Crystal, Space group, Case, Method, Result, expt.
orthorhombic CoNi2, "Immm, orthorhombic", (110) face, r2SCAN, r2SCAN molecular adsorption energy of NH3 -0.87 eV, -
cubic CoTi, "Pm-3m, cubic", -, PBEsol, mean surface energy of the equilibrium morphology 2.01 J m⁻²; equilibrium crystal shape (ECS) flatness 1; elongation of the equilibrium crystal habit 1; ECS sphericity 0.91; formation energy of a 5 nm nanoparticle -0.194 eV/atom, -
NbCoSi, Pnma, "(101) surface, no spin", r2SCAN, electron work function 4.0 eV, -
tetragonal Cu12GaSi3, "P4/mmm, tetragonal", -, r2SCAN, elongation of the equilibrium crystal habit 1; equilibrium crystal shape (ECS) flatness 1.03; mean surface energy of the equilibrium morphology 1.265 J m⁻²; formation energy of a 5 nm nanoparticle 0.069 eV/atom; ECS sphericity 0.90, -
tetragonal AgBa2O4Sc, "P4/mmm, tetragonal", -, r²SCAN+rVV10, average volume per atom 18 Å3/atom, -
rutile magnesium fluoride, "P42/mnm, tetragonal", -, r2SCAN, crystal density 3.18 g/cm3; energy relative to competing phases -3803 meV atom⁻¹; cohesive energy per atom 4.99 eV/atom, "density = 3.177 g/cm³ (tetragonal, single crystal, 298 K), cohesive energy = 1471 kJ/mol, or 5.082 eV per atom (atomization energy of the solid, per formula unit)"
trigonal Mn3Ta, "P3m1, trigonal", -, PBEsol, total magnetic moment per atom 0.0 μB per atom, -
orthorhombic HgMg2S3, "Fdd2, orthorhombic", (010) face, LDA, E_vac − E_VBM 6.5 eV, -
Bi3InTa4O16, P1, -, r²SCAN+rVV10, splitting between the lowest and next conduction bands at the conduction band minimum 0.61 eV; smallest separation ΔE_min to the next band for near-edge hole states 0.20 eV; lowest hole effective mass in any crystal direction 1.36 mₑ; highest hole effective mass in any crystal direction 11.93 mₑ; depth of the highest opposite-spin valence state below the valence band maximum 0.00 eV; energy separation to the next band at the valence band maximum 0.43 eV, -
LuFe2Si2, I4/mmm, -, r2SCAN, ΔHf -0.6 eV/atom, -
tetragonal yttrium pyrogermanate, -, carriers: electrons, HSE06, HSE06 conduction-band effective mass in the light-mass direction 0.38 mₑ; largest principal electron effective mass (HSE06) 0.52 mₑ; assured HSE06 electron DOS effective mass 0.46 mₑ; HSE06 conduction-band complexity factor 1; assured n-type complexity factor calculated with the HSE06 hybrid functional 1; minimum vertical separation between the two lowest conduction bands near the CBM (HSE06) 1.1 eV, -
hexagonal Ba3FeN3, "P63/m, hexagonal", V_N⁰ center, r2SCAN, net magnetic moment of the vacancy supercell relative to the pristine supercell 0.99 μ_B, -
Mg3CdS4, Cmmm, -, a fit to the RPA's screening (on r²SCAN's bands), range-separation parameter of the model dielectric function 1.30 Å⁻¹, -
CdBe2Se3, Fdd2, interstitial F, "r²SCAN, against HSE06's band edges", donor ionization energy 2.58 eV; acceptor transition level relative to the valence band maximum 0.84 eV; depth of the deepest CTL from the closest band edge 0.84 eV, -
Cu2ZnSiSe3S, Cm, -, r²SCAN+rVV10, G 33 GPa; elastic modulus (E) 86 GPa, -
tetragonal AgCdCuSnTe4, "I-4, tetragonal", -, "the study of doping limits (r²SCAN+rVV10, against HSE06's band edges)", "n-type Fermi-level pinning position below the conduction band edge 0.20 eV; lowest Fermi level attainable by p-type doping, referenced to the VBM 0.00 eV", -
monoclinic Ba2O11V3Y, "P21/c, monoclinic", -, r²SCAN+U, bulk modulus B 72 GPa, -
tetragonal Be2CuGaSe4, "I-42m, tetragonal", -, r²SCAN+rVV10, crystal density 5.05 g/cm3; energy relative to competing phases 25 meV atom⁻¹; cohesive energy per atom 3.94 eV/atom, -
orthorhombic AgAsS, "Pnma, orthorhombic", -, r²SCAN+rVV10, bulk modulus B 57 GPa, -
tetragonal HgK2O2, "I4/mmm, tetragonal", -, G0W0 with spin-orbit coupling, calculated E_gap 4.2 eV, -
SrAcTl2, Fm-3m, -, r2SCAN, ΔHf -0.5 eV/atom, -
triclinic BiCeKO6Sr, "P-1, triclinic", "V_Bi⁰ center, Bi-rich regime", r2SCAN, formation energy E_f 8.1 eV, -
HfTaN3, Pnma, -, HSE06, ΔHf -1.4 eV/atom, -
monoclinic CrIn8O28Si7, "Cm, monoclinic", -, B3LYP, average volume per atom 12 Å3/atom, -
NaPt3B, P6/mmm, (10-12) surface, PBEsol, surface formation energy 1.7 J m⁻², -
hexagonal C2SbTi3, "P63/mmc, hexagonal", (0001) face, r2SCAN, r2SCAN molecular adsorption energy of H2 -0.36 eV, -
monoclinic CaGaLiN2, "P21/c, monoclinic", -, r2SCAN, average volume per atom 12 Å3/atom, -
tetragonal AlGa10Hf3Zn2, "P4mm, tetragonal", -, r²SCAN+rVV10, average volume per atom 16 Å3/atom, -
monoclinic Ba2O21Ta6Te2, "C2/m, monoclinic", -, HSE06, calculated E_gap 4.4 eV, -
rhombohedral magnesium zirconate, "R3c, rhombohedral", -, HSE06, calculated direct band gap 6.53 eV; calculated fundamental gap including spin–orbit effects 6.49 eV; crystal density 4.75 g/cm3; energy relative to competing phases 42 meV atom⁻¹, -
cubic Ba6O8Zr, "Fm-3m, cubic", -, r2SCAN, average volume per atom 21 Å3/atom, -
Ta3Te2, I4/mmm, "scheme: MBD-FI, parts: layers", HSE06 without dispersion (on r²SCAN+D4's structures), exfoliation energy E_exf at the HSE06 level with no vdW term 3.6 meV Å⁻², -